First-principles data

Crystal, System, Method, Remark, Result
"OH- and NH-terminated β-Si3N4(0001) (6.0 OH/nm², 6.0 NH/nm²)", "reaction O-H* + Mo(NtBu)2(NMe2)2 → O-Mo(NtBu)2(NMe2)* + HNMe2 (Mo(NtBu)2(NMe2)2 = bis(tert-butylimido)bis(dimethylamido)molybdenum), supercell area 1.50 nm², p_gas = 10 Pa", transition-state theory on HSE06-D3(BJ)//r2SCAN+rVV10, r2SCAN+rVV10 missed its lab check on sticking probabilities; a lower path may exist; the saddle may be that of another motion; the slab has a lower form, "Arrhenius activation energy of the surface reaction starting from the adsorbed state at 250 °C 0.12 eV; lg(k/s⁻¹) for the reaction starting from the adsorbed state, 250 °C 10.6; log10 k_r (reverse reaction, k_r in s⁻¹) at 250 °C 9.3; decadic logarithm of the reaction probability per incident molecule at 250 °C 0.0"
clean Ru(0001), "reaction Hf(NO3)4 → HfN4O12* (with its ring open) at a full inhibitor layer of bis(dimethylamino)dimethylsilane (bound by SiMe2(NMe2)2 → SiC6H17N2* + ½ H2; 1.9 per nm²), supercell area 1.57 nm², p_gas = 10 Pa", transition-state theory on r2SCAN+rVV10, "not checked against measurements; the inhibitors move aside, over an unknown barrier; with estimated vibrations", "Arrhenius activation energy of the surface reaction starting from the adsorbed state at 250 °C 0.31 eV; log10 of the prefactor of the reaction from the adsorbed state in s⁻¹ at 250 °C 13.1; lg(k/s⁻¹) for the reaction starting from the adsorbed state, 250 °C 10.1; log10 k_r (reverse reaction, k_r in s⁻¹) at 250 °C -1.3; decadic logarithm of the reaction probability per incident molecule at 250 °C 0.0"
amorphous SiO2 with 4.1×10¹⁴ OH/cm², "reaction [C7H17NO2Si]H* + MoCl5 → [C7H17NO2Si]MoCl4* + HCl at a full inhibitor layer of (3-aminopropyl)triethoxysilane (bound by APTES + H* → SiC7H18NO2* + C2H6O; 1.4 per nm²), supercell area 1.45 nm², p_gas = 10 Pa", transition-state theory on r2SCAN+rVV10, not checked against measurements; an unconfirmed saddle; one patch of a glass that a learned potential made; the slab has a lower form; with estimated vibrations, "Arrhenius activation energy of the surface reaction starting from the adsorbed state at 400 °C 0.32 eV; log10 of the prefactor of the reaction from the adsorbed state in s⁻¹ at 400 °C 12.8; lg(k/s⁻¹) for the reaction starting from the adsorbed state, 400 °C 10.4; log10 k_r (reverse reaction, k_r in s⁻¹) at 400 °C 9.3; decadic logarithm of the reaction probability per incident molecule at 400 °C -2.4"
clean Mo(110), "reaction MoOCl4 → MoCl4* + O* at a full inhibitor layer of butanal (bound by butanal → C4H7O* + ½ H2; 5.9 per nm²), supercell area 1.54 nm², p_gas = 10 Pa", transition-state theory on optB88-vdW//r2SCAN+rVV10, "not checked against measurements; an unconfirmed saddle; each molecule is taken to wait as the bound ion; its electronic state is in doubt; the adsorbed precursor is ionized, so this holds only at about one per cell; with estimated vibrations", "Arrhenius activation energy of the surface reaction starting from the adsorbed state at 400 °C 2.20 eV; lg(k/s⁻¹) for the reaction starting from the adsorbed state, 400 °C -4.3; log10 of the site-normalised forward rate (s⁻¹) at 400 °C, reverse step neglected -4.3"
bare W(110), "reaction Hf(MeCp)2Me(OMe) → C14H19HfO* + H* (by C-H scission; Hf(MeCp)2Me(OMe) = methoxo(methyl)bis(methylcyclopentadienyl)hafnium) at a full inhibitor layer of 3-hexyne (bound by hexyne → C6H9* + ½ H2; 3.4 per nm²), less one molecule per cell,, 1.48 nm² cell, gas at 10 Pa", transition-state theory on r2SCAN+rVV10, not checked against measurements; an unconfirmed saddle; with estimated vibrations, "Arrhenius activation energy of the surface reaction starting from the adsorbed state at 250 °C 0.82 eV; log10 of the prefactor of the reaction from the adsorbed state in s⁻¹ at 250 °C 10.7; lg(k/s⁻¹) for the reaction starting from the adsorbed state, 250 °C 2.8; log10 k_r (reverse reaction, k_r in s⁻¹) at 250 °C 2.4; decadic logarithm of the reaction probability per incident molecule at 250 °C -7.7"
amorphous InGaZnO4 with 6.9×10¹⁴ OH/cm², "reaction O-H* + Hf(NMe2)4 → O-Hf(NMe2)3* + HNMe2 (Hf(NMe2)4 = tetrakis(dimethylamido)hafnium) at a full inhibitor layer of butanethiol (bound by BuSH + OH* → C4H9S* + H2O; 5.2 per nm²), less one molecule per cell,, supercell area 1.16 nm², p_gas = 10 Pa", transition-state theory on optB88-vdW//r2SCAN+rVV10, "not checked against measurements; a surface atom is drawn up, over an unknown barrier; an unconfirmed saddle; one patch of a glass that a learned potential made; the slab has a lower form; with estimated vibrations", "Arrhenius activation energy of the surface reaction starting from the adsorbed state at 250 °C 1.40 eV; lg(k/s⁻¹) for the reaction starting from the adsorbed state, 250 °C -3.5; log10 k_r (reverse reaction, k_r in s⁻¹) at 250 °C 8.0; decadic logarithm of the reaction probability per incident molecule at 250 °C -15.0"
hydroxylated m-ZrO2(-111) with 4.5 bridging OH/nm², "reaction O-H* + MoCl5 → O-MoCl4* + HCl at a full inhibitor layer of acetic acid (bound by AcOH + OH* → C2H3O2* + H2O; 4.5 per nm²), less one molecule per cell,, supercell area 1.33 nm², p_gas = 10 Pa", transition-state theory on HSE06-D3(BJ)//r2SCAN+rVV10, not checked against measurements; an unconfirmed saddle; with estimated vibrations, "Arrhenius activation energy of the surface reaction starting from the adsorbed state at 400 °C 0.57 eV; lg(k/s⁻¹) for the reaction starting from the adsorbed state, 400 °C 9.3; log10 k_r (reverse reaction, k_r in s⁻¹) at 400 °C 4.5; decadic logarithm of the reaction probability per incident molecule at 400 °C -0.5"
amorphous HfO2 with 6.7×10¹⁴ OH/cm², "reaction O-H* + HfCl4 → O-HfCl3* + HCl at a full inhibitor layer of trimethoxy(phenyl)silane (bound by SiPh(OMe)3 + H* → SiC8H11O2* + CH4O; 2.5 per nm²), less one molecule per cell,, supercell area 1.19 nm², p_gas = 10 Pa", transition-state theory on ωB97M-V//r2SCAN+rVV10, not checked against measurements; one patch of a glass that a learned potential made; the reference layer relaxed to a lower form; with estimated vibrations, "Arrhenius activation energy of the surface reaction starting from the adsorbed state at 250 °C 1.87 eV; lg(k/s⁻¹) for the reaction starting from the adsorbed state, 250 °C -4.9; log10 k_r (reverse reaction, k_r in s⁻¹) at 250 °C 1.4; E_a for desorption of the gaseous product (Arrhenius, 250 °C) 0.31 eV; common logarithm of k_des in s⁻¹ for the volatile product at 250 °C 11.2; decadic logarithm of the reaction probability per incident molecule at 250 °C 0.0"
amorphous Ta2O5 with 4.7×10¹⁴ OH/cm², "reaction O-H* + MoO2Cl2 → O-MoO2Cl* + HCl at a full inhibitor layer of trimethoxy(propyl)silane (bound by Si(nPr)(OMe)3 + H* → SiC5H13O2* + CH4O; 1.6 per nm²), supercell area 1.27 nm², p_gas = 10 Pa", transition-state theory on r2SCAN+rVV10, not checked against measurements; one patch of a glass that a learned potential made; the slab has a lower form; with estimated vibrations, "Arrhenius activation energy of the surface reaction starting from the adsorbed state at 400 °C 0.67 eV; log10 of the prefactor of the reaction from the adsorbed state in s⁻¹ at 400 °C 13.2; lg(k/s⁻¹) for the reaction starting from the adsorbed state, 400 °C 8.2; log10 k_r (reverse reaction, k_r in s⁻¹) at 400 °C 10.6; decadic logarithm of the reaction probability per incident molecule at 400 °C -2.6"
bare TiN(100), "reaction [C4H7O]* + Ru(PhEt)(Et-chd) → [C4H7O]Ru(PhEt)* + Et-chd (Ru(PhEt)(Et-chd) = (1-ethyl-1,4-cyclohexadiene)(ethylbenzene)ruthenium) at a full inhibitor layer of butanal (bound by butanal → C4H7O* + ½ H2; 5.6 per nm²), 1.78 nm² cell, gas at 10 Pa", transition-state theory on r2SCAN+rVV10, "not checked against measurements; from a constrained structure, not a true saddle; its electronic state is in doubt; with estimated vibrations", "Arrhenius activation energy of the surface reaction starting from the adsorbed state at 250 °C 5.03 eV; log10 of the prefactor of the reaction from the adsorbed state in s⁻¹ at 250 °C 13.9; lg(k/s⁻¹) for the reaction starting from the adsorbed state, 250 °C -34.6"
clean Cu(111), "reaction Ru(dmbd)(CO)3 → Ru(dmbd)(CO)2* + CO* (Ru(dmbd)(CO)3 = tricarbonyl(2,3-dimethylbutadiene)ruthenium) at a full inhibitor layer of acetylacetone (enol) (bound by Hacac → C5H7O2* + ½ H2; 2.7 per nm²), less one molecule per cell,, supercell area 1.48 nm², p_gas = 10 Pa", transition-state theory on r2SCAN+rVV10, "not checked against measurements; from a constrained structure, not a true saddle; the inhibitors move aside, over an unknown barrier; with estimated vibrations", "Arrhenius activation energy of the surface reaction starting from the adsorbed state at 250 °C 0.25 eV; log10 of the prefactor of the reaction from the adsorbed state in s⁻¹ at 250 °C 11.1; lg(k/s⁻¹) for the reaction starting from the adsorbed state, 250 °C 8.6; log10 k_r (reverse reaction, k_r in s⁻¹) at 250 °C 6.8; log10 of the site-normalised forward rate (s⁻¹) at 250 °C, reverse step neglected 3.2"
amorphous WO3 with 4.1 OH per nm² (a model of tungsten's native oxide), "reaction O-H* + Hf(NMe2)4 → O-Hf(NMe2)3* + HNMe2 (Hf(NMe2)4 = tetrakis(dimethylamido)hafnium) at a full inhibitor layer of trimethoxy(propyl)silane (bound by Si(nPr)(OMe)3 + H* → SiC5H13O2* + CH4O; 2.0 per nm²), 1.46 nm² cell, gas at 10 Pa", transition-state theory on r2SCAN+rVV10, "not checked against measurements; from a constrained structure, not a true saddle; its electronic state is in doubt; one patch of a glass that a learned potential made; with estimated vibrations", "Arrhenius activation energy of the surface reaction starting from the adsorbed state at 250 °C 0.83 eV; log10 of the prefactor of the reaction from the adsorbed state in s⁻¹ at 250 °C 13.4; lg(k/s⁻¹) for the reaction starting from the adsorbed state, 250 °C 5.5"